crystal	symmetry	case	functional	remark	result
CrTiC2	R-3m	(10-10) facet, 5.1 Å slab	DFT (PBEsol)	doubtful	work function φ 4.23 eV
In2NP	R3m	(11-20) surface, 5.7 Å film	DFT (PBEsol)	-	calculated energy gap 0.43 eV